Relaxed structures from a DFT study of interstitial Hf at the 90° Shockley partial in Si (Fd-3m)

They can include metastable forms and reference structures, such as a clean host or a free molecule. Learned potentials proposed many of the starting structures, and made any amorphous part.

The defect in the dipole's cell (HfSi576, charge +1, net moment 1 μB), relaxed in r2SCAN:
577
Lattice="18.8602 -18.9094 0.0129 21.0645 18.9094 -0.0214 0 0 15.3992" pbc="T T T"
Si 19.662 -16.148 0.038
Si 21.846 -15.344 0.03
Si 15.077 -12.988 0.029
Si 21.746 -12.988 0.02
Si 17.299 -12.198 0.026
Si 23.929 -12.159 0.015
Si 10.542 -9.842 0.035
Si 17.263 -9.833 0.019
Si 23.901 -9.818 0.008
Si 19.489 -9.05 0.014
Si 12.784 -9.049 0.007
Si 19.516 -6.69 0.012
Si 8.257 -5.882 0.017
Si 15.069 -5.894 0.009
Si 21.744 -5.901 0.005
Si 28.34 -5.935 0.013
Si 28.384 -3.589 0.018
Si 8.185 -3.51 0.004
Si 15.165 -3.528 0.005
Si 21.845 -3.543 0.004
Si 3.684 -2.76 0.028
Si 17.438 -2.754 0.003
Si 17.735 -0.405 0.011
Si 34.019 2.728 0.044
Si 7.344 2.789 0.005
Si 20.252 2.752 0.005
Si 13.746 2.894 0.015
Si 29.311 3.445 0.05
Si 22.501 3.548 0.005
Si 15.954 3.607 0.004
Si 36.236 3.559 0.022
Si 29.356 5.842 0.022
Si 16.015 5.942 0.003
Si 22.611 5.906 0.004
Si 18.223 6.718 -0.001
Si 24.855 6.681 0.009
Si 31.595 6.675 0.034
Si 24.888 9.047 0.006
Si 18.243 9.066 -0.001
Si 13.849 9.824 0.015
Si 20.454 9.849 0
Si 27.124 9.829 0.017
Si 13.827 12.156 0.042
Si 20.422 12.203 0.001
Si 27.101 12.205 0.005
Si 16.02 12.942 -0.013
Si 22.632 12.992 0
Si 22.54 15.35 0.002
Si 18.107 16.134 -0.002
Si 30.602 -2.863 0.123
Si 3.373 -0.399 0.1
Si 1.119 0.401 0.063
Si 7.632 0.426 0.078
Si 13.35 0.613 0.263
Si 31.158 -0.631 0.657
Si 11.138 0.615 1.257
Si 33.338 -0.605 1.717
Si 11.72 -3.423 1.81
Si 10.581 2.866 1.761
Si 18.427 -12.987 1.948
Si 25.027 -12.96 1.925
Si 20.634 -12.197 1.942
Si 13.893 -9.858 1.938
Si 20.598 -9.841 1.936
Si 27.186 -9.822 1.903
Si 16.133 -9.06 1.945
Si 29.404 -9.101 1.919
Si 22.805 -9.043 1.934
Si 29.398 -6.782 1.922
Si 16.164 -6.684 1.944
Si 22.83 -6.692 1.929
Si 9.432 -6.628 1.94
Si 18.411 -5.906 1.938
Si 25.045 -5.912 1.918
Si 11.686 -5.822 1.875
Si 25.132 -3.56 1.917
Si 18.512 -3.542 1.938
Si 33.749 -2.897 1.928
Si 27.348 -2.789 1.94
Si 14.056 -2.7 1.91
Si 20.762 -2.75 1.925
Si 21.037 -0.398 1.911
Si 27.582 -0.43 1.859
Si 23.307 0.393 1.861
Si 37.716 0.403 1.935
Si 23.612 2.742 1.916
Si 4.086 2.759 1.944
Si 16.965 2.758 1.935
Si 32.729 3.398 1.95
Si 25.904 3.495 1.916
Si 6.235 3.607 1.91
Si 19.19 3.553 1.933
Si 12.714 3.729 1.92
Si 32.719 5.812 1.939
Si 19.292 5.91 1.928
Si 25.981 5.871 1.923
Si 12.736 6.036 1.927
Si 14.95 6.737 1.929
Si 21.518 6.7 1.93
Si 8.344 6.766 1.861
Si 28.264 9.034 1.94
Si 14.954 9.064 1.935
Si 21.552 9.059 1.93
Si 23.778 9.846 1.93
Si 17.151 9.851 1.927
Si 17.116 12.194 1.928
Si 23.754 12.21 1.931
Si 19.308 12.989 1.925
Si 25.978 13.005 1.933
Si 19.212 15.339 1.924
Si 21.398 16.142 1.923
Si 21.088 18.5 1.939
Si 16.332 -16.146 1.956
Si 18.533 -15.343 1.955
Si 13.898 -12.25 1.951
Si 9.425 -9.028 1.959
Si 31.591 -6.02 2.002
Si 4.835 -3.538 1.958
Si 7.059 -2.709 1.964
Si 14.53 -0.372 2.01
Si 4.491 0.413 2.019
Si 16.747 0.404 1.96
Si 30.381 2.647 2.017
Si 28.241 6.635 1.962
Si 31.577 -3.696 2.059
Si 6.801 -0.341 2.118
Si 29.775 0.344 2.25
Si 11.236 -0.343 3.465
Si 34.259 0.34 3.712
Si 9.473 3.681 3.696
Si 26.086 -9.075 3.834
Si 26.085 -6.749 3.842
Si 12.792 -6.63 3.83
Si 28.3 -6.051 3.84
Si 28.321 -3.745 3.841
Si 21.838 -3.551 3.844
Si 24.062 -2.761 3.835
Si 10.66 -2.65 3.759
Si 24.287 -0.406 3.817
Si 36.569 -0.417 3.802
Si 26.505 0.367 3.766
Si 33.992 2.705 3.839
Si 13.686 2.783 3.827
Si 22.521 3.542 3.845
Si 36.214 3.535 3.846
Si 22.625 5.905 3.849
Si 9.452 6.005 3.763
Si 24.872 6.683 3.848
Si 11.643 6.77 3.848
Si 24.908 9.059 3.85
Si 18.103 16.145 3.845
Si 19.653 -16.148 3.878
Si 21.838 -15.344 3.876
Si 15.067 -13.009 3.868
Si 21.736 -12.994 3.867
Si 17.29 -12.212 3.869
Si 23.927 -12.197 3.859
Si 10.546 -9.865 3.873
Si 23.887 -9.854 3.854
Si 17.262 -9.848 3.864
Si 19.487 -9.06 3.86
Si 12.776 -9.029 3.855
Si 19.517 -6.701 3.856
Si 15.053 -5.869 3.867
Si 21.74 -5.906 3.851
Si 8.322 -5.804 3.876
Si 34.809 -3.608 3.884
Si 15.126 -3.492 3.871
Si 8.312 -3.389 3.863
Si 3.654 -2.768 3.872
Si 17.419 -2.741 3.866
Si 3.332 -0.408 3.882
Si 17.721 -0.392 3.921
Si 1.095 0.401 3.867
Si 13.433 0.426 3.902
Si 19.992 0.4 3.871
Si 26.978 2.695 3.871
Si 20.269 2.751 3.853
Si 7.302 2.891 3.861
Si 15.901 3.556 3.856
Si 29.353 5.826 3.911
Si 15.991 5.908 3.856
Si 31.605 6.642 3.87
Si 18.204 6.697 3.853
Si 18.231 9.049 3.854
Si 11.637 9.088 3.851
Si 13.856 9.809 3.865
Si 20.441 9.842 3.854
Si 27.149 9.856 3.861
Si 13.841 12.128 3.89
Si 20.408 12.197 3.853
Si 27.147 12.249 3.853
Si 16.014 12.96 3.861
Si 22.617 12.986 3.852
Si 22.516 15.342 3.85
Si 30.457 -2.886 3.981
Si 29.311 3.43 3.96
Si 7.713 0.602 4.13
Si 29.887 -0.633 4.422
Si 9.914 0.607 5.129
Si 27.702 -0.629 5.497
Si 10.45 2.852 5.63
Si 11.71 -3.436 5.744
Si 27.279 -2.909 5.739
Si 33.408 -0.423 5.732
Si 37.671 0.39 5.74
Si 8.357 6.743 5.712
Si 16.306 -16.158 5.794
Si 18.513 -15.358 5.799
Si 18.414 -12.999 5.796
Si 25.024 -12.948 5.797
Si 13.942 -12.206 5.793
Si 20.622 -12.21 5.793
Si 20.584 -9.854 5.788
Si 13.915 -9.831 5.778
Si 27.19 -9.835 5.755
Si 9.431 -9.056 5.804
Si 22.792 -9.064 5.778
Si 29.396 -9.074 5.786
Si 16.151 -9.048 5.787
Si 29.389 -6.754 5.788
Si 9.435 -6.651 5.796
Si 16.179 -6.681 5.781
Si 22.809 -6.717 5.777
Si 25.018 -5.95 5.766
Si 31.597 -6.021 5.817
Si 18.423 -5.905 5.781
Si 11.681 -5.834 5.77
Si 31.572 -3.705 5.847
Si 4.82 -3.553 5.785
Si 25.072 -3.614 5.761
Si 18.529 -3.547 5.778
Si 20.779 -2.751 5.775
Si 33.688 -2.785 5.783
Si 7.028 -2.709 5.776
Si 14.017 -2.696 5.82
Si 21.062 -0.401 5.788
Si 4.326 0.407 5.827
Si 16.588 0.408 5.845
Si 23.302 0.402 5.768
Si 30.638 2.678 5.847
Si 4.085 2.771 5.787
Si 16.953 2.751 5.783
Si 23.599 2.751 5.78
Si 19.187 3.542 5.775
Si 25.874 3.524 5.779
Si 32.86 3.515 5.79
Si 6.24 3.628 5.803
Si 12.661 3.585 5.754
Si 12.704 5.93 5.76
Si 19.291 5.902 5.775
Si 25.971 5.89 5.782
Si 32.785 5.884 5.787
Si 14.915 6.698 5.781
Si 21.519 6.69 5.773
Si 28.229 6.656 5.812
Si 14.934 9.038 5.793
Si 28.259 9.044 5.794
Si 21.552 9.051 5.774
Si 17.136 9.833 5.78
Si 23.778 9.834 5.774
Si 17.107 12.179 5.783
Si 23.749 12.199 5.772
Si 19.298 12.992 5.776
Si 25.971 12.992 5.774
Si 19.207 15.348 5.776
Si 21.397 16.147 5.776
Si 21.088 18.508 5.765
Si 6.533 -0.375 5.887
Si 14.266 -0.334 5.948
Si 31.196 0.366 6.027
Si 9.817 -0.374 7.313
Si 26.784 0.32 7.519
Si 10.409 -2.682 7.6
Si 24.453 -0.416 7.634
Si 9.467 3.675 7.588
Si 9.442 5.998 7.64
Si 19.65 -16.151 7.722
Si 21.836 -15.35 7.723
Si 15.076 -12.994 7.723
Si 21.738 -12.995 7.717
Si 17.297 -12.2 7.724
Si 23.921 -12.169 7.713
Si 10.553 -9.878 7.734
Si 17.263 -9.836 7.717
Si 23.889 -9.831 7.707
Si 12.786 -9.059 7.707
Si 19.488 -9.052 7.713
Si 26.094 -9.058 7.681
Si 12.814 -6.671 7.682
Si 19.516 -6.692 7.711
Si 26.103 -6.725 7.691
Si 28.31 -5.974 7.709
Si 8.258 -5.884 7.716
Si 15.069 -5.898 7.709
Si 21.744 -5.903 7.705
Si 28.325 -3.644 7.696
Si 34.773 -3.587 7.707
Si 8.186 -3.51 7.703
Si 15.167 -3.531 7.706
Si 21.848 -3.544 7.704
Si 3.683 -2.759 7.724
Si 17.44 -2.756 7.704
Si 24.083 -2.758 7.69
Si 17.738 -0.407 7.712
Si 36.67 -0.415 7.694
Si 1.099 0.398 7.732
Si 19.977 0.399 7.693
Si 34.443 0.368 7.664
Si 20.256 2.749 7.703
Si 27.025 2.68 7.665
Si 34.037 2.703 7.7
Si 7.343 2.79 7.704
Si 13.745 2.895 7.716
Si 29.34 3.417 7.707
Si 22.506 3.545 7.702
Si 15.953 3.608 7.705
Si 36.238 3.556 7.705
Si 29.368 5.821 7.727
Si 16.014 5.943 7.705
Si 22.613 5.903 7.703
Si 31.618 6.621 7.724
Si 11.646 6.74 7.679
Si 18.223 6.716 7.7
Si 24.858 6.678 7.705
Si 24.89 9.046 7.705
Si 11.641 9.062 7.684
Si 18.244 9.063 7.702
Si 13.846 9.828 7.717
Si 27.125 9.828 7.715
Si 20.452 9.852 7.698
Si 13.819 12.161 7.743
Si 20.42 12.207 7.696
Si 27.102 12.204 7.704
Si 16.001 12.976 7.698
Si 22.63 12.994 7.697
Si 22.539 15.352 7.695
Si 18.087 16.137 7.697
Si 30.523 -2.94 7.779
Si 3.36 -0.399 7.784
Si 7.633 0.427 7.775
Si 13.349 0.613 7.963
Si 31.027 -0.701 8.109
Si 11.137 0.617 8.957
Si 33.055 -0.489 9.35
Si 11.719 -3.425 9.509
Si 10.58 2.868 9.461
Si 16.347 -16.151 9.632
Si 18.429 -12.986 9.645
Si 25.026 -12.961 9.624
Si 20.635 -12.197 9.641
Si 13.891 -9.873 9.641
Si 20.597 -9.842 9.635
Si 27.184 -9.822 9.603
Si 16.132 -9.068 9.645
Si 29.403 -9.098 9.621
Si 9.429 -9.041 9.649
Si 22.805 -9.045 9.634
Si 29.394 -6.779 9.622
Si 16.163 -6.69 9.644
Si 22.828 -6.694 9.63
Si 9.434 -6.636 9.635
Si 18.411 -5.909 9.638
Si 25.044 -5.918 9.62
Si 11.686 -5.825 9.574
Si 25.128 -3.565 9.62
Si 18.515 -3.545 9.639
Si 20.766 -2.752 9.626
Si 27.35 -2.813 9.64
Si 33.682 -2.764 9.618
Si 14.056 -2.701 9.609
Si 27.572 -0.45 9.588
Si 21.046 -0.401 9.611
Si 23.321 0.389 9.559
Si 37.744 0.405 9.595
Si 23.615 2.739 9.614
Si 4.081 2.759 9.639
Si 16.965 2.757 9.634
Si 32.774 3.325 9.645
Si 25.908 3.491 9.607
Si 6.231 3.607 9.608
Si 19.19 3.551 9.63
Si 12.713 3.731 9.62
Si 19.293 5.906 9.626
Si 25.983 5.868 9.619
Si 12.735 6.038 9.627
Si 14.949 6.742 9.63
Si 21.517 6.7 9.626
Si 8.343 6.765 9.561
Si 28.265 9.031 9.638
Si 14.952 9.07 9.637
Si 21.552 9.06 9.626
Si 23.777 9.847 9.626
Si 17.148 9.856 9.624
Si 17.111 12.201 9.619
Si 23.754 12.211 9.626
Si 19.307 12.989 9.621
Si 25.978 13.008 9.63
Si 19.217 15.339 9.609
Si 21.403 16.14 9.618
Si 21.108 18.5 9.626
Si 18.542 -15.341 9.65
Si 13.902 -12.273 9.652
Si 31.584 -6.005 9.701
Si 31.556 -3.678 9.733
Si 4.835 -3.535 9.653
Si 7.058 -2.707 9.661
Si 14.529 -0.373 9.708
Si 4.485 0.413 9.707
Si 16.745 0.403 9.658
Si 30.356 2.63 9.727
Si 32.724 5.771 9.664
Si 28.243 6.631 9.654
Si 6.797 -0.34 9.811
Si 29.819 0.246 9.871
Si 11.235 -0.342 11.164
Hf 32.102 0.994 11.379
Si 9.472 3.683 11.396
Si 26.088 -9.074 11.536
Si 26.087 -6.747 11.545
Si 12.791 -6.632 11.529
Si 28.302 -6.052 11.547
Si 21.842 -3.551 11.549
Si 34.794 -3.57 11.529
Si 24.069 -2.762 11.542
Si 10.659 -2.649 11.456
Si 24.287 -0.409 11.525
Si 36.756 -0.433 11.533
Si 26.507 0.37 11.484
Si 13.686 2.783 11.526
Si 22.518 3.543 11.539
Si 22.624 5.906 11.545
Si 9.452 6.008 11.463
Si 18.205 6.695 11.549
Si 24.87 6.685 11.542
Si 11.644 6.774 11.549
Si 18.233 9.046 11.546
Si 24.907 9.061 11.546
Si 20.412 12.197 11.548
Si 27.145 12.252 11.549
Si 16.013 12.985 11.542
Si 22.62 12.985 11.549
Si 22.522 15.341 11.546
Si 18.118 16.117 11.544
Si 19.657 -16.146 11.579
Si 21.841 -15.342 11.576
Si 15.079 -13.007 11.574
Si 21.738 -12.992 11.567
Si 17.302 -12.21 11.572
Si 23.929 -12.195 11.559
Si 10.544 -9.866 11.57
Si 23.889 -9.853 11.555
Si 17.265 -9.846 11.566
Si 19.49 -9.059 11.561
Si 12.775 -9.033 11.554
Si 19.518 -6.7 11.558
Si 15.052 -5.871 11.566
Si 21.742 -5.905 11.554
Si 8.321 -5.804 11.569
Si 28.319 -3.746 11.554
Si 15.125 -3.493 11.57
Si 8.311 -3.389 11.558
Si 3.658 -2.767 11.569
Si 17.418 -2.743 11.564
Si 3.343 -0.406 11.578
Si 17.719 -0.393 11.618
Si 1.112 0.405 11.559
Si 13.431 0.426 11.6
Si 19.989 0.399 11.566
Si 34.545 0.359 11.552
Si 26.957 2.698 11.576
Si 20.268 2.751 11.55
Si 7.299 2.892 11.559
Si 36.302 3.536 11.557
Si 15.901 3.556 11.554
Si 29.348 5.834 11.609
Si 15.992 5.908 11.554
Si 31.6 6.639 11.574
Si 11.639 9.094 11.552
Si 13.856 9.824 11.567
Si 20.442 9.841 11.55
Si 27.147 9.859 11.555
Si 13.84 12.149 11.589
Si 30.463 -2.906 11.684
Si 34.059 2.812 11.66
Si 29.286 3.428 11.665
Si 7.708 0.602 11.827
Si 29.899 -0.669 12.176
Si 9.911 0.607 12.827
Si 27.698 -0.6 13.234
Si 10.448 2.851 13.329
Si 11.709 -3.434 13.442
Si 8.36 6.748 13.413
Si 16.341 -16.155 13.526
Si 18.54 -15.348 13.511
Si 18.425 -12.991 13.502
Si 25.026 -12.944 13.498
Si 13.946 -12.2 13.498
Si 20.632 -12.203 13.494
Si 13.917 -9.825 13.478
Si 20.591 -9.848 13.489
Si 27.196 -9.828 13.456
Si 22.799 -9.056 13.479
Si 29.402 -9.065 13.488
Si 9.425 -9.045 13.498
Si 16.152 -9.044 13.488
Si 16.179 -6.678 13.481
Si 22.817 -6.709 13.479
Si 29.4 -6.742 13.493
Si 9.431 -6.644 13.491
Si 31.606 -5.998 13.526
Si 18.423 -5.904 13.481
Si 25.029 -5.939 13.47
Si 11.679 -5.832 13.468
Si 4.82 -3.552 13.485
Si 25.089 -3.601 13.471
Si 18.527 -3.546 13.477
Si 27.304 -2.891 13.458
Si 20.775 -2.75 13.475
Si 33.732 -2.798 13.467
Si 7.029 -2.709 13.475
Si 14.016 -2.695 13.518
Si 21.051 -0.4 13.485
Si 33.515 -0.441 13.483
Si 4.324 0.407 13.531
Si 16.587 0.408 13.542
Si 23.286 0.406 13.464
Si 37.774 0.407 13.476
Si 4.086 2.772 13.489
Si 16.953 2.751 13.48
Si 23.586 2.755 13.477
Si 19.186 3.543 13.473
Si 25.856 3.534 13.481
Si 6.242 3.63 13.504
Si 12.661 3.584 13.453
Si 32.849 3.585 13.542
Si 12.704 5.929 13.458
Si 19.292 5.903 13.473
Si 25.963 5.898 13.479
Si 32.77 5.942 13.515
Si 14.916 6.699 13.478
Si 21.519 6.691 13.471
Si 28.219 6.665 13.508
Si 14.936 9.039 13.488
Si 21.552 9.051 13.472
Si 28.254 9.052 13.488
Si 17.139 9.831 13.468
Si 23.778 9.834 13.473
Si 17.113 12.177 13.459
Si 23.75 12.199 13.471
Si 19.307 12.983 13.475
Si 25.971 12.993 13.473
Si 19.221 15.338 13.479
Si 21.411 16.143 13.476
Si 21.157 18.509 13.482
Si 31.595 -3.671 13.566
Si 6.532 -0.375 13.588
Si 14.265 -0.334 13.646
Si 30.619 2.723 13.575
Si 31.238 0.383 13.869
Si 9.816 -0.374 15.012
Si 26.741 0.34 15.232
Si 10.408 -2.682 15.3
Si 24.427 -0.409 15.33
Si 9.468 3.674 15.288
Si 9.443 5.997 15.34
Si 26.108 -9.038 15.381
Si 12.813 -6.664 15.38
Si 26.126 -6.698 15.393
Si 34.812 -3.633 15.384
Si 24.079 -2.753 15.392
Si 36.724 -0.411 15.387
Si 19.971 0.402 15.392
Si 34.511 0.394 15.384
Si 27.005 2.696 15.363
Si 11.647 6.738 15.378
Si 11.644 9.06 15.383
